{"formula": "Ir₂RhTi", "sg": "P4/mmm", "xc": "r2SCAN", "unscreened plasma energy of free electrons [eV]": 6.14, "least unscreened plasma energy over polarisations [eV]": 5.60, "lowest plasmon [eV]": 12.08, "sunlight absorbed by an opaque piece [%]": 35, "daylight through a 10 nm film [%]": 8, "width of hyperbolic range [eV]": 0.00}